Computed values

r²SCAN gives orthorhombic Sr3O(CO4) in Pnma a theoretical density of 4.84 g/cm^3, a signed distance to the hull of all other phases (positive above) of 69 meV atom⁻¹ and an atomization energy per atom of 5.64 eV/atom.

r²SCAN predicts that orthorhombic SmRu2B2 in Fddd has a ΔE_f of -0.6 eV/atom.